formula & symmetry & case & observed & functional & remark & result \\
\hline
BaF$_{4}$Ni & Cmc2$_{1}$, No. 36 & - & - & optB88-vdW & - & magnetization M 0.33 μ_B/atom \\
ordered K$_{0.5}$Na$_{0.5}$MgAs & P4mm, No. 99 & ε$_{biax}$ = -1.5% in the (100) plane & - & PET-OMAD-S (machine-learned potential) & - & V/N 24.2 Å^3/atom \\
S$_{2}$Sn & - & 2D sheet & - & DFT-PBE & - & direction-averaged hole mass m$_{h}$ (harmonic mean) 0.473 m_e \\
wurtzite AlSb & P63mc & - & AlSb (zincblende, F-43m): band gap = 1.6 eV (0 K) & DFT-HSE06 & - & calculated band gap 1.64 eV \\
TaNbTe8 & P422 & - & - & DFT-PBE & - & unit-cell edge length a 6.610 Å; lattice constant c 6.914 Å; mass density 7.118 g/cm3; mean NN distance 2.895 Å \\
Li2SnMoO6 & R-3 & - & - & PBEsol+U & - & compression modulus 135 GPa \\
BaCrSb2 & I4/mmm & - & - & PET-OMat-S (machine-learned potential) & - & minimum optical phonon frequency ω$_{min}$ at the Γ point (imaginary modes negative) -103.8 cm⁻¹ \\
Tl6SiGeF14 & Cmmm & at 6 GPa & - & LAK & - & direction-averaged hole mass m$_{h}$ (harmonic mean) 1.059 m_e \\
InS & - & 2D sheet & - & PBEsol+D3(BJ) & - & m$_{e}$* 0.24 m_e \\
HfPdSe4 & P2/m & -3% biaxial strain in the (100) plane & - & rev-vdW-DF2 & - & V/N 22.2 Å^3/atom \\
TiNbGeSi$_3$ & C2, #5 & uniaxial strain ∥ [100]: +1% & - & WC & doubtful: it includes the strain energy of another functional's geometry & strain-induced change in total energy 0.829 meV/atom \\
BaSrZr2O6 & Fm-3m & +1.6% biaxial strain in the (111) plane & - & DFT-PBE & - & calculated smallest direct gap 3.094 eV \\
Nb3CN2 & Immm & - & - & DFT-PBE & - & mass density 8.023 g/cm3; mean NN distance 2.188 Å \\
CoPtSi$_{2}$ & Pm, No. 6 & at 6 GPa & - & DFT-r2SCAN & - & average DOS within approximately ±0.4 eV of the Fermi level 0.201 states/eV per atom \\
HfTiB2 & Pmc21 & -1.5% biaxial strain in the (001) plane & - & DFT-PBE & - & average DOS within approximately ±0.2 eV of the Fermi level 0.488 states/eV per atom; strain-induced change in total energy 7.590 meV/atom; average in-plane stress (tensile positive) -7.147 GPa \\
C$_{2}$HfVW & R3m, No. 160 & - & - & PET-OMat-S (machine-learned potential) & without LO-TO splitting & highest-frequency Γ mode without LO–TO splitting 656 cm⁻¹ \\
BPS$_{4}$ & I222, No. 23 & - & - & r²SCAN+D3(BJ) & - & minimum optical phonon frequency ω$_{min}$ at the Γ point (imaginary modes negative) 83.66 cm⁻¹ \\
LuCoMnO4 & R3m & - & - & DFT-PBE & - & largest on-site spin moment 3.624 μ_B \\
Ca$_{3}$Mn$_{2}$O$_{7}$ & Cmcm, No. 63 & ε$_{biax}$ = -1.2% in the (001) plane & - & DFT-PBEsol & - & direction-averaged hole mass m$_{h}$ (harmonic mean) 2.235 m_e; largest on-site spin moment 2.602 μ_B; strain-induced change in total energy 3.693 meV/atom; average in-plane stress (tensile positive) -4.254 GPa \\
AlPO4 & P63mc & +2.4% biaxial strain in the (0001) plane & - & PBE+D3(BJ) & - & m$_{e}$* 0.58 m_e \\
AlCo$_{2}$Cu & P4/mmm, No. 123 & - & - & DFT-PBE & - & minimum optical phonon frequency ω$_{min}$ at the Γ point (imaginary modes negative) 194.0 cm⁻¹ \\
CK & Immm, No. 71 & - & - & PBE+D3 & - & calculated band gap 3.29 eV \\
SbScSeTe$_{2}$ & - & 2D sheet, -1.2% equibiaxial in-plane strain & - & DFT-HSE06 & - & calculated smallest direct gap 1.472 eV \\
ordered Sr$_{0.5}$Ca$_{0.5}$O & R$\bar{3}$m, No. 166 & - & - & SevenNet-l3i5 (machine-learned potential) & - & ΔH$_{f}$ -2.82 eV per atom \\